{"compound": "monoclinic ordered Rb₁.₅K₀.₅AgP", "space_group": "Pm", "system": "mercury incorporated on the silver sublattice, on 1 of 8 sublattice sites", "method": "PET-OMat-S (machine-learned potential)", "substitution energy [eV]": 0.30}
{"compound": "monoclinic AgH₃NBr", "space_group": "P2₁/m", "system": "mercury incorporated on the silver sublattice, on 1 of 8 sublattice sites", "method": "DFT-LDA", "remark": "doubtful: it includes the strain energy of another functional's geometry", "substitution energy [eV]": 0.74}
{"compound": "orthorhombic Pt₃Cu₅", "space_group": "Cmmm", "system": "lithium incorporated on the copper sublattice (site 1 of 3), on 1 of 20 sublattice sites", "method": "PET-MAD-S 1.6 (machine-learned potential)", "substitution energy [eV]": -0.43}
{"compound": "thortveitite-type indium digermanate", "system": "tantalum incorporated on the germanium sublattice, on 1 of 8 sublattice sites", "method": "GGA-PBEsol", "substitution energy [eV]": -3.02}
{"compound": "Sn5Ge2Si5", "space_group": "Pm", "system": "Bi substituting for Sn (next to 1 Ge and 3 Sn), 1 in 10", "method": "optB88-vdW", "remark": "doubtful: it includes the strain energy of another functional's geometry", "substitution energy [eV]": 0.68}
{"compound": "TaNb5C6", "space_group": "R32", "system": "O substituting for C (site 3 of 3), 1 in 12", "method": "SevenNet-0 (machine-learned potential)", "substitution energy [eV]": -2.36}
{"compound": "B1 scandium monosulphide", "system": "tantalum incorporated on the scandium sublattice, on 1 of 16 sublattice sites", "method": "PET-MAD-S 1.6 (machine-learned potential)", "substitution energy [eV]": 3.30}
{"compound": "hexagonal pentaniobium trisilicide", "space_group": "P6₃/mcm", "system": "potassium incorporated on the niobium sublattice (8-fold site), on 1 of 20 sublattice sites", "method": "PET-OMat-S (machine-learned potential)", "substitution energy [eV]": 6.10}
{"compound": "C14 Be2W", "space_group": "P63/mmc", "system": "Cr substituting for W, 1 in 12", "method": "PET-OMat-S (machine-learned potential)", "substitution energy [eV]": 0.52}
{"compound": "Ruddlesden–Popper Sr₃Ti₂O₇", "space_group": "I4/mmm", "system": "iridium incorporated on the strontium sublattice (9-fold site), on 1 of 12 sublattice sites", "method": "MACE-MPA-0+D3(BJ) (machine-learned potential)", "substitution energy [eV]": 8.71}
{"compound": "B2 RuAl", "space_group": "Pm-3m", "system": "Ti substituting for Ru, 1 in 16", "method": "r²SCAN+SOC", "remark": "doubtful: it includes the strain energy of another functional's geometry", "substitution energy [eV]": -0.06}
{"compound": "cubic silver tetracyanoborate", "space_group": "P4̄3m", "system": "calcium incorporated on the silver sublattice, on 1 of 4 sublattice sites", "method": "GGA-PBEsol", "substitution energy [eV]": -2.51}